DFT results

crystal & space group & method & formation energy [eV/atom] \\
\hline
BeHg$_5$S$_4$Te$_2$ & No. 156 & PET-MAD-S 1.6 (machine-learned potential) & -0.27 \\